Compound, Space group, Functional, Remark, Volume per atom [Å³ per atom]
Sr2CdPbTe4, "P2/m, no. 10", r2SCAN, -, 34.8
Ni3S, "Cmcm, no. 63", HSE06, doubtful: it relaxed to a cell whose proportions differ from the given one's by over 8%, 11.7